uncharged aqueous species [Fe(CH2N5)(OH)(H2O)4], octahedral, quintet, ligand bound by 1 ring N; ligand, in any protonation state: 5-aminotetrazolate
functional: B3LYP-D4/C-PCM with no outer waters
r(Fe–N_ring): 2.138 Å
r(Fe-OH): 1.937 Å
min. Fe–water bond length: 2.254 Å
greatest iron–oxygen bond length to an aqua ligand: 2.327 Å